rev-vdW-DF2 predicts that the band of the skeletal bend at N bonded to two C and Sn (mixed with the Sn-N stretch of N bonded to two C and Sn; skeletal bend at Sn bonded to three N and O; one mode per cell) at the reacting site after the step O-SiMe3* + Sn(NMe2)4 → O-Sn(NMe2)3* + SiMe3(NMe2) (earlier: SiMe3(NMe2) binds at O-H and loses NMe2 as HNMe2) on hydroxylated (101) face of α-cristobalite SiO2 with 4.9 OH nm⁻² present as single silanols (simulation cell of 1.6 nm²) (remark: not checked against measurements; the product may have lower forms) has an IIR per cell (E ⊥ surface) of 0.1 km/mol.